According to r²SCAN, a neutral Ca vacancy in Ca6Sn2O (space group Fm-3m) (Ca-rich) has an E_form of 1.27 eV. At the r²SCAN level, a neutral Ru monovacancy (V_Ru) in RuP2O6 (space group C2/c) (Ru-rich) shows an E_form of -1.40 eV. At the r²SCAN level, a neutral O monovacancy (V_O) in PbCdTeO6 (space group P-31c) (O-rich) shows an E_form of 2.30 eV. According to r²SCAN, a neutral C monovacancy (V_C) in UZr2C3 (space group P-3m1) (C-rich) has an E_form of 1.63 eV.